First-principles data

[DFT (PBE)] intermetallic Ta₂RuFe [P4/mmm, No. 123]: density of states within about 0.2 eV of the Fermi energy = 0.680 states/eV per atom, average vF = 3.688 10⁵ m/s, spin polarization P close to the Fermi level = 38.04 %, maximum site-projected spin moment = 1.547 μB
[DFT (PBE)] NbVCSn [P3m1, No. 156], pressurized to 12 GPa: density of states within about 0.2 eV of the Fermi energy = 0.731 states/eV per atom, spin polarization P close to the Fermi level = -5.66 %, maximum site-projected spin moment = 0.535 μB
[optB88-vdW] TaPtS₄ (tantalum platinum sulfide) [C2/m, No. 12], pressurized to 1 GPa: density of states within about 0.2 eV of the Fermi energy = 0.571 states/eV per atom
[DFT-LDA] intermetallic W₂Ta [Fmmm, No. 69], using the W₂Mo cell parameters: density of states within about 0.2 eV of the Fermi energy = 0.423 states/eV per atom, average vF = 8.492 10⁵ m/s
[r2SCAN meta-GGA] TaS₂ (tantalum sulfide) [P6₃/mmc, No. 194], using the TaSe₂ cell parameters: density of states within about 0.2 eV of the Fermi energy = 0.801 states/eV per atom
[DFT-LDA] IrCo2Ag [P3m1]: density of states within about 0.2 eV of the Fermi energy = 0.916 states/eV per atom, average vF = 3.190 10⁵ m/s, spin polarization P close to the Fermi level = -8.54 %, maximum site-projected spin moment = 1.702 μB
[PBE+SOC] SnAl2 [Immm]: density of states within about 0.2 eV of the Fermi energy = 0.447 states/eV per atom, average vF = 13.95 10⁵ m/s
[DFT (PBE)] WReS₄ (tungsten rhenium sulfide), isolated sheet: density of states within about 0.2 eV of the Fermi energy = 0.525 states/eV per atom
[vdW-DF-C09] WHfSe₂Te₂ [P6̄m2, No. 187]: density of states within about 0.2 eV of the Fermi energy = 0.666 states/eV per atom
[DFT (PBE)] SbAsP2Cl2 [P-6m2]: density of states within about 0.2 eV of the Fermi energy = 0.545 states/eV per atom
[rVV10] TiMoSe₂Te₂, isolated sheet: density of states within about 0.2 eV of the Fermi energy = 0.601 states/eV per atom
[DFT (PBEsol)] intermetallic Pd₃In₂ [R3̄m, No. 166]: density of states within about 0.2 eV of the Fermi energy = 0.415 states/eV per atom